HSE06 on r2SCAN geometries gives an extra Ni atom in amorphous Nb2O5 (charge +2, Fermi level at mid-gap, mean over cells' lowest sites) (remark: not checked against measurements; a learned potential made the glass) an E_sol vs. isolated Ni atom of -5.92 eV.